DFT results

Crystal, System, Method, Remark, Result
unsupported 8-cation-layer Hf0.5Zr0.5O2 (001) slab cleaved from the tetragonal P42/nmc phase, "indexed on a 3.6 × 3.6 × 5.2 Å cell, Hf and Zr in alternate planes, with 2 × (O replaced by 2 F) on each face per 26 Å² cell", r2SCAN+rVV10, "not checked against measurements; the film left that phase as it relaxed, and what it became depends on the search", "surface excess energy per unit area, averaged over the top and bottom surfaces and referenced to the crystal and free HF and H2O at 0 K -1.272 J/m²; relative energy ΔE with the bulk m-phase (P21/c) and isolated HF and H2O at 0 K as reference states -159.9 meV per cation; reaction energy ΔE_r of the pristine film with HF, releasing H2O, per O replaced by 2 F (negative if favourable) -2.382 eV; absolute vacuum-level difference between the two surfaces 0.00 eV"
"freestanding (001)-oriented ZrO2 thin film 6 cation layers thick, cut from the ferroelectric orthorhombic Pca2_1 phase", "polar axis c, with 1 H2O taken up on each face per 27 Å² cell, faces named by its polarization as cut", one-shot HSE06 on r2SCAN+rVV10 orbitals and geometries, "not checked against measurements; the film left that phase as it relaxed, and what it became depends on the search", "surface excess energy per unit area relative to the parent crystal and gaseous H2O at 0 K, averaged over both sides 0.433 J/m²; energy with respect to the bulk monoclinic (P21/c) phase and isolated H2O at 0 K 182.5 meV per cation"
"freestanding (101)-oriented HfO2 thin film 8 cation layers thick, cut from the ferroelectric orthorhombic Pca2_1 phase", "polar axis c, with 1 × (O²⁻ added on the positive face and O²⁻ taken off on the negative face) per 36 Å² cell", HSE06 on r2SCAN+rVV10 geometries, not checked against measurements; includes the effect of the field from its faces' net charge, "slab energy in excess of the bulk crystal divided by the total area of both surfaces 1.870 J/m²; ΔE vs. bulk monoclinic (P21/c) 603.5 meV per cation; formation energy per surface charge pair, referenced to the bare film (negative values are favorable) -0.241 eV"